Computed values

With r2SCAN, we obtain for the (21$\bar{3}$1) facet of hexagonal LaMgAg [No. 189] a specific surface energy of 0.93 J/m^2.
Calculations on the (111) facet of tetragonal CaB$_{4}$ [No. 127] with r2SCAN yield a specific surface energy of 1.94 J/m^2.
Calculations on the (10$\bar{1}$0) facet of hexagonal Nb$_{2}$Mn$_{3}$Al [No. 194] with r2SCAN yield a specific surface energy of 2.31 J/m^2.
Calculations on the (110) facet of tetragonal Mg$_{2}$VRh$_{5}$B$_{2}$ [No. 127] with r2SCAN+rVV10 yield a specific surface energy of 2.53 J/m^2.
Calculations on the (001) surface of CuIn [Pnma] with RPBE (remark: perhaps lowered by a distortion) yield a specific surface energy of 0.52 J/m^2.
With r2SCAN, we obtain for the (11$\bar{1}$) facet of monoclinic La$_{12}$Y$_{11}$InO$_{24}$(O$_{2}$)$_{12}$ [No. 8] a specific surface energy of 0.95 J/m^2.
With r2SCAN+rVV10, we obtain for the (100) facet of tetragonal ZrHg [No. 123] a specific surface energy of 1.81 J/m^2.
Calculations on the (110) facet of orthorhombic Mn$_{9}$Fe$_{4}$Ga$_{11}$ [No. 65] with r2SCAN yield a specific surface energy of 1.32 J/m^2.
With r2SCAN, we obtain for the (111) facet of cubic FeRu$_{16}$Si$_{15}$ [No. 225] a specific surface energy of 2.17 J/m^2.
Calculations on the (110) facet of monoclinic Fe$_{4}$Co$_{5}$Ge [No. 12] with r2SCAN yield a specific surface energy of 2.56 J/m^2.
With r2SCAN+rVV10, we obtain for the (110) facet of cubic SrPd$_{4}$Bi$_{12}$ [No. 204] (remark: perhaps lowered by a distortion) a specific surface energy of 0.69 J/m^2.
With r2SCAN, we obtain for the (110) surface of Y2PbO [I-42d] a specific surface energy of 0.66 J/m^2.
Calculations on the (10-11) surface of hcp Ni [P63/mmc] with r2SCAN yield a specific surface energy of 2.21 J/m^2. Measurements on Ni (Fm-3m) find a mean surface energy of 1.9 J/m².
With r2SCAN, we obtain for the (01$\bar{1}$8) facet of rhombohedral Ra$_{4}$CaHf$_{5}$O$_{15}$ [No. 166] a specific surface energy of 1.22 J/m^2.
With r2SCAN+rVV10, we obtain for the (201) facet of monoclinic CuScSe$_{2}$ [No. 12] a specific surface energy of 0.50 J/m^2.
Calculations on the (101) facet of orthorhombic BaAu$_{2}$In$_{2}$ [No. 62] with r2SCAN yield a specific surface energy of 0.70 J/m^2.
With r2SCAN, we obtain for the (001) surface of La2Ni [Pnma] (no spin) a specific surface energy of 0.69 J/m^2.
Calculations on the (101) facet of chalcopyrite ZnSnP$_{2}$ [No. 122] with r2SCAN yield a specific surface energy of 0.80 J/m^2.
Calculations on the (11$\bar{2}$3) facet of rhombohedral Mn$_{3}$TeO$_{6}$ [No. 148] with r2SCAN+U (remark: may be polar) yield a specific surface energy of 0.95 J/m^2.
Calculations on the (101) surface of Sr4IrZn3 [Pm] with r2SCAN yield a specific surface energy of 0.49 J/m^2.
With r2SCAN+rVV10, we obtain for the (010) facet of orthorhombic Co$_{3}$Ga$_{2}$Ge$_{2}$ [No. 71] a specific surface energy of 1.54 J/m^2.
Calculations on the (151) facet of orthorhombic Ba$_{2}$Pd$_{8}$As [No. 38] with r2SCAN yield a specific surface energy of 1.09 J/m^2.
Calculations on the (01$\bar{1}$2) facet of rhombohedral Sr$_{3}$Ga$_{4}$O$_{9}$ [No. 155] with r2SCAN yield a specific surface energy of 0.71 J/m^2.
Calculations on the (130) facet of orthorhombic Zr$_{3}$ZnGa$_{3}$ [No. 63] with r2SCAN yield a specific surface energy of 1.71 J/m^2.
With r2SCAN, we obtain for the (100) facet of spinel Lu$_{2}$CdS$_{4}$ (remark: may be polar) a specific surface energy of 0.83 J/m^2.
Calculations on the (20$\bar{2}$1) facet of hexagonal PrPt$_{5}$ [No. 191] with r2SCAN yield a specific surface energy of 1.71 J/m^2.
With r2SCAN, we obtain for the (10$\bar{1}$) facet of monoclinic Cu$_{2}$CdSnSeS$_{3}$ [No. 8] (remark: may be polar) a specific surface energy of 0.48 J/m^2.
With r2SCAN, we obtain for the (10$\bar{1}$4) facet of trigonal LaScNiP$_{2}$ [No. 164] (NSP calculation) a specific surface energy of 1.29 J/m^2.
Calculations on the (110) facet of monoclinic Li$_{6}$Ba$_{2}$Mg [No. 12] with r2SCAN+rVV10 yield a specific surface energy of 0.48 J/m^2.
Calculations on the (331) facet of cubic NiGaGe [No. 216] (NSP calculation) with r2SCAN yield a specific surface energy of 1.22 J/m^2.
Calculations on the (110) surface of NaCaPt2Ge [C2] with r2SCAN yield a specific surface energy of 0.97 J/m^2.
Calculations on the (100) facet of monoclinic NbW$_{2}$O$_{8}$ [No. 11] with r2SCAN+rVV10 yield a specific surface energy of 0.47 J/m^2.